Compound	Space group	System	Method	Result
Se6 Sn1 Zr2	P-3m1	-	r2SCAN+D3(BJ)	min. optical phonon freq. at Γ (imag. as negative) 19.40 cm⁻¹
Ge1 S3 Se3 Zr2	P3m1	-	rVV10	min. optical phonon freq. at Γ (imag. as negative) 21.32 cm⁻¹
B2 Ru1	Pmmn	+2.25% shear, axes [001] and [100]	PET-OMat-S (machine-learned potential)	min. optical phonon freq. at Γ (imag. as negative) 166.2 cm⁻¹
Bi1 In4 P3	Amm2	-	SOGGA	min. optical phonon freq. at Γ (imag. as negative) 13.60 cm⁻¹
InS	R-3m	-1% biaxial strain in the (0001) plane	PET-OMAD-S+D3(BJ) (machine-learned potential)	min. optical phonon freq. at Γ (imag. as negative) 64.66 cm⁻¹
Cu1 Ge2 La1	R-3m	-	DFT-r2SCAN	min. optical phonon freq. at Γ (imag. as negative) 101.7 cm⁻¹; ab-plane electron-phonon resistivity at room temperature 40.85 micro-ohm cm; ρ_ph(300 K) along c 86.02 micro-ohm cm; e-ph coupling constant 0.401; electronic mean free path at room temperature 8.432 nm
Cd4 Se5 Te1 Zn2	P3m1	1 GPa	PET-OMat-S (machine-learned potential)	min. optical phonon freq. at Γ (imag. as negative) 21.51 cm⁻¹
PtNi2Al	I-4m2	-	DFT-r2SCAN	min. optical phonon freq. at Γ (imag. as negative) -223.4 cm⁻¹